{"compound": "Hg3K3Rb3TeSe2", "space_group": "Imm2, #44", "method": "PBEsol+D3", "remark": "doubtful: it includes the strain energy of another functional's geometry", "ΔH_mix relative to RbKHgTe (F-43m) and RbKHgSe (F-43m) [meV/atom]": -1.652}